r2SCAN+rVV10 predicts that a surface Si atom (bonded to H and 2 Si, and to N of the adsorbate; 0.1 Å above the adsorbate-free surface's top heavy atom; one of 2 alike) beside reacted NO (inserted into a surface Si-Si bond) on Si(100)-(2×1) with two H atoms per dimer, one at each end (surface concentration Γ = 0.85 nm⁻²) (remark: other products may be lower) has an internuclear distance of the silicon-hydrogen bond of 1.49 Å, a Si–Si bond length of 2.35 Å and a length of the Si-N bond to the adsorbed species of 1.80 Å. r2SCAN+rVV10 gives a Si atom (in C8H20N2Si; bonded to H and 2 N, and to 2 Mo of the surface) of reacted SiH2(NEt2)2 (split into C8H21N2Si (on Mo) and H (on Mo)) on bare Mo(110) (coverage 0.65 per nm²) (remark: other products may be lower) an internuclear distance of the silicon-hydrogen bond of 1.70 Å, a shortest Si–N bond of 1.72 Å, a longest Si–N bond length of 1.86 Å, a shortest Si(adsorbate)–Mo(surface) bond length of 2.51 Å, a maximum Si–Mo bond distance to the substrate of 2.56 Å and a height h above the top non-H atom of the adsorbate-free slab of 2.0 Å. r2SCAN+rVV10 predicts that a Si atom (bonded to 2 H and 2 Cl, and to O of the surface) of intact adsorbed SiH2Cl2 on MgO(111) after surface hydroxylation, with 13.1 OH/nm² in bridging positions (surface concentration Γ = 1.09 nm⁻²) (remark: at best metastable, as a reacted form is lower; a bond of the surface opens) has an internuclear distance of the silicon-hydrogen bond of 1.47 Å, a shortest Si–Cl bond of 2.25 Å, a longest Si–Cl bond length of 2.39 Å, a distance from adsorbate Si to the bonded surface O atom of 1.70 Å and a height h above the top non-H atom of the adsorbate-free slab of 2.4 Å. HSE06 at r2SCAN's lattice predicts that the Hᵢ–Si_Y pair in cubic yttrium sesquioxide [Ia3̄] (C3-symmetric defect with net charge 0) (remark: the structure may be metastable in r2SCAN) has a silicon–hydrogen bond distance in the defect center of 1.452 Å.